Computed values

clean TiN(100), reaction Ru(PhEt)(Et-chd) → Ru(PhEt)* + Et-chd* (Ru(PhEt)(Et-chd) = (1-ethyl-1,4-cyclohexadiene)(ethylbenzene)ruthenium), 1.16 nm² of surface per supercell | rev-vdW-DF2//r2SCAN+rVV10 (remark: not checked against measurements; other bonds change too) | reaction energy with the products still adsorbed, referenced to the separated reactants: -1.82 eV
the gas-phase dissociation SnCl(OH)3 → SnCl(OH)2 + OH | B2GP-PLYP-D3(BJ)//ωB97X-D3(BJ) (remark: not checked against measurements) | dissociation energy at 0 K: 3.67 eV
Al (Fm-3m, no. 225), cleavage fracture on a (111) plane decorated with Sc_Al substitutional defects, scandium sheet concentration 3.63/nm², equivalent to 1 in every 4 primitive planar cells, neutral supercell, split at an interlayer distance of 2.30 Å | PBEsol on rescaled r2SCAN geometries (remark: not checked against measurements) | relaxed work of separation W_sep (both surfaces combined): 2.06 J m⁻²
amorphous Ga-Zn oxide (Ga:Zn = 1:1), O atom (bonded to 3 Zn; 2.51 Å from the defect) at an O vacancy holding one H (charge -1; as H on metal; the missing O was bonded to 1 Ga and 3 Zn; nearest metals Ga at 1.5 Å, Zn at 1.7 Å, Zn at 1.8 Å, Zn at 2.0 Å and Ga at 3.3 Å) | HSE06 on r2SCAN geometries (remark: such values missed their lab check; a learned potential made the glass; metals trap two of the electrons, and in HSE06 such forms are almost never as stable as charge +1) | oxygen-17 quadrupolar coupling C_Q: 4.24 MHz
NiSi (Pnma, no. 62), self-supporting film (orientation (001), thickness 0.84 nm), 12-atomic-layer slab, Si-terminated on both sides, unrelaxed spacing of 0.59 Å to the subsurface Ni layer, ordered H adlayer of 5.9 atoms/nm² on the top surface | DFT (r2SCAN) | relaxed interlayer spacing d_1,2 (layers numbered from the top): 0.705 Å | relaxed interlayer spacing d_2,3 (layers numbered from the top): 0.619 Å | relaxed interlayer spacing d_3,4 (layers numbered from the top): 0.440 Å
nitrogen replacing a dangling-bond silicon atom back-bonded to three silicon atoms close to the Si(001)–HfO2 interface, depth 0.7 Å in the Si, lower (001) face against HfO2, interface 2 | hybrid DFT (HSE06) (remark: one site in one model; its depth differs with its charge) | integrated spin density in charge state -2: 0.00 Bohr magnetons | shortest bond length of the N atom, to Si, charge state -2: 1.775 Å | IAO charge of the N atom, charge state -2: -1.05 e
fcc Ca (Fm-3m), averaged over orientations, single crystal with fully diffuse surfaces | r2SCAN + a Boltzmann size-effect model (remark: not checked against measurements) | resistivity of a 5 nm wide square wire at 295 K: 30.5 μΩ cm | resistivity of a 10 nm wide square wire at 295 K: 18.4 μΩ cm | resistivity of a 20 nm wide square wire at 295 K: 12.2 μΩ cm | resistivity of a 50 nm wide square wire at 295 K: 8.36 μΩ cm
wurtzite ZnO alloyed with Sr at 16.7% of the cation sites, fully relaxed Zn40Sr8O48 supercell, one special quasi-random structure | DFT (r2SCAN) (remark: not checked against measurements) | piezoelectrically stiffened longitudinal sound velocity along the c axis: 5.77 km/s
cyclic CH2CH2CH2CH2CHCH adsorbed on Al-terminated Al3Ti(110) | r2SCAN+rVV10//rev-vdW-DF2 (remark: the same calculation in rev-vdW-DF2 missed its lab check) | E_ad (negative = bound): -0.59 eV | formation energy w.r.t. CH4(g) + H2(g): 5.32 eV
amorphous In-Ga-Zn oxide (In:Ga:Zn = 1:3:2), O atom (bonded to 1 In, 2 Ga and 1 Zn at 1.89 to 2.28 Å), defect-free, quenched sample 4 | r2SCAN with semicore states (remark: such values missed their lab check; a learned potential made the glass) | oxygen-17 quadrupolar coupling C_Q: -3.01 MHz
a 5-layer stack of MoS2 in AbA BcB CaC AbA CaC stacking, sites lettered from the bottom, anions in capitals | HSE06 on r2SCAN+rVV10 geometries (remark: not checked against measurements) | calculated band gap E_g: 1.43 eV
ZnInGaO4 (R3m, no. 160), Ge on the Zn site, at the chemical-potential limit giving the lowest formation energy, Δμ(Ge) = 0 eV, Δμ(Zn) = -0.42 eV (elemental references) | r2SCAN with HSE06 band edges (remark: not checked against measurements) | defect formation energy at the valence band maximum (q = +2): -5.39 eV | formation energy for E_F in the middle of the band gap: -2.36 eV
aqueous conversion of [CeCl(OH)(H2O)6]²⁺ (dodecahedral, singlet) to [CeCl(OH)(H2O)5]²⁺ (capped trigonal prismatic, singlet), any H2O consumed or released counted as liquid water | r2SCAN-D4/SMD//B3LYP-D4 with no outer waters (remark: not checked against measurements) | standard ΔG at 25 °C: 9.9 kJ/mol
reaction Mo((CH3)3CNH2)((CH3)3CN)N* → Mo((CH3)3CN)N* + (CH3)3CNH2* on Mo/N-terminated β-Mo2N(001) | harmonic transition-state theory on r2SCAN+rVV10//rev-vdW-DF2 (remark: the same calculation in rev-vdW-DF2 missed its lab check on barriers; the program warned about an electronic state) | log10 k_b (s⁻¹ per site, unit coverages) at 300 °C: 3.7
CF4/H/Si0.5Ge0.5(100)-(2×1) with 1 ML H, i.e. one H per surface dimer atom, 0.82 intact molecules per nm² | HSE06-D3//r2SCAN+rVV10 (remark: not checked against measurements; one random arrangement of the alloy) | energy of adsorption, negative when adsorption is favorable: -0.15 eV
gas-phase reaction Sc(OEt)3 + H2O → Sc(OH)(OEt)2 + EtOH | ωB97M-V//PBE0-D3(BJ) (remark: not checked against measurements) | enthalpy change of the reaction at 298 K: 6.8 kJ/mol | reaction Gibbs energy, Δ_rG, at T = 298 K and p = 1 bar: 0.0 kJ/mol | reaction Gibbs energy, Δ_rG, at T = 500 K and p = 1 bar: -7 kJ/mol | reaction Gibbs energy, Δ_rG, at T = 700 K and p = 1 bar: -15 kJ/mol